Computed values

Calculations on [FeI(H2O)5]2+ in water (octahedral, sextet) with ωB97M-V/SMD//B3LYP-D4 with no outer waters yield a WBO(Fe–I) of 0.74, a smallest WBI between Fe and a coordinated water molecule of 0.16 and a max. WBI(Fe–OH2) of 0.24.